Computed values

compound  functional  Hirshfeld charge of the rhodium atom in the product [e]
gas-phase oxidative addition Rh(EtCp)(CO) + SiH2Cl2 → RhH(SiHCl2)(EtCp)(CO)  ωB97X-D3(BJ)  0.24